DFT results

formula; space group; functional; remark; result; experiment
Pb₃SnTi₂O₉; Pmm2; DFT-r2SCAN; -; mean electron mass 0.65 m_e; -
beta-tin(IV) nitride; P6₃/m; revPBE; -; lowest optical phonon at the zone centre (negative if imaginary) -82.27 cm⁻¹; -
YSc3Al3N7; R3m; SCAN; -; hole mass (harmonic mean over directions) 0.468 m_e; -
SnO (stannous oxide); Pmn2₁; PBE+D3; doubtful: it relaxed to a cell whose proportions differ from the given one's by over 8%; calculated band gap 1.38 eV; SnO (P4/nmm): band gap 0.7 eV (indirect, approximate)